{"compound": "Ba4InIrO8", "space_group": "Cmmm", "method": "r2SCAN", "calculated direct band gap [eV]": 0.41, "calculated band-gap energy (incl. SOC) [eV]": 0.40}
{"compound": "AmK3Si2O7", "space_group": "Cmcm", "method": "HSE06", "calculated direct band gap [eV]": 3.37}
{"compound": "V2TlCsBr8", "space_group": "R-3", "method": "HSE06", "calculated direct band gap [eV]": 3.02, "calculated band-gap energy (incl. SOC) [eV]": 2.96}
{"compound": "ZnCaGeO4", "space_group": "Cmcm", "method": "HSE06", "calculated direct band gap [eV]": 4.23, "calculated band-gap energy (incl. SOC) [eV]": 4.23}
{"compound": "CsLaTiO4", "space_group": "P21/m", "method": "HSE06", "calculated direct band gap [eV]": 5.81, "calculated band-gap energy (incl. SOC) [eV]": 5.77}
{"compound": "NaNpBr5", "space_group": "C2/c", "method": "HSE06", "calculated direct band gap [eV]": 2.83}
{"compound": "C9H13Ga", "space_group": "P-1", "method": "r2SCAN+rVV10", "calculated direct band gap [eV]": 3.73}
{"compound": "Ni3Mn2CrP6O24", "space_group": "P1", "method": "HSE06", "calculated direct band gap [eV]": 0.57}
{"compound": "InPbCaCl5", "space_group": "C2/c", "method": "r2SCAN+rVV10", "calculated direct band gap [eV]": 3.48, "calculated band-gap energy (incl. SOC) [eV]": 2.92}
{"compound": "RbMnSe2O8", "space_group": "P-1", "method": "HSE06", "calculated direct band gap [eV]": 3.16}
{"compound": "C2H8N6NiS2", "space_group": "P21/c", "method": "HSE06", "calculated direct band gap [eV]": 3.71, "calculated band-gap energy (incl. SOC) [eV]": 3.60}
{"compound": "CrHgNaCl6", "space_group": "P-31c", "method": "HSE06", "calculated direct band gap [eV]": 3.87, "calculated band-gap energy (incl. SOC) [eV]": 3.81}
{"compound": "Lu2GeBr2", "space_group": "R-3m", "method": "HSE06", "calculated direct band gap [eV]": 1.10, "calculated band-gap energy (incl. SOC) [eV]": 0.47}
{"compound": "Ba4CaH10", "space_group": "R-3m", "method": "HSE06", "calculated direct band gap [eV]": 3.01, "calculated band-gap energy (incl. SOC) [eV]": 1.66}
{"compound": "KCeSiSe4", "space_group": "P21", "method": "HSE06", "calculated direct band gap [eV]": 3.08}
{"compound": "olivine CoLiAsO4", "method": "r2SCAN+U", "calculated direct band gap [eV]": 2.99}
{"compound": "UHg2TlBr6", "space_group": "Fm-3m", "method": "HSE06", "calculated direct band gap [eV]": 1.64}
{"compound": "Pd4Sr4O11", "space_group": "P1", "method": "HSE06", "calculated direct band gap [eV]": 0.73, "calculated band-gap energy (incl. SOC) [eV]": 0.47, "calculated lowest direct bandgap including spin-orbit interaction [eV]": 0.71}
{"compound": "C21H14N2O2", "space_group": "P-1", "method": "HSE06", "calculated direct band gap [eV]": 1.88, "calculated band-gap energy (incl. SOC) [eV]": 1.83}
{"compound": "K3LiP2O7", "space_group": "C2221", "method": "GW (G0W0 from r2SCAN)", "calculated direct band gap [eV]": 8.70, "quasiparticle residue at the top of the valence band": 0.81, "spectral weight of the quasiparticle peak at the CBM": 0.88}
{"compound": "GaAuO2", "space_group": "P63/mmc", "method": "HSE06", "calculated direct band gap [eV]": 2.69, "calculated band-gap energy (incl. SOC) [eV]": 0.98, "calculated lowest direct bandgap including spin-orbit interaction [eV]": 2.40}
{"compound": "CaPaNb2O8", "space_group": "I-4", "method": "HSE06", "calculated direct band gap [eV]": 2.06}
{"compound": "SnPbI4", "space_group": "C2/m", "method": "r2SCAN+rVV10", "calculated direct band gap [eV]": 2.19, "calculated band-gap energy (incl. SOC) [eV]": 1.66}
{"compound": "CoCdBr4", "space_group": "C2221", "method": "r2SCAN+U+rVV10", "calculated direct band gap [eV]": 3.11}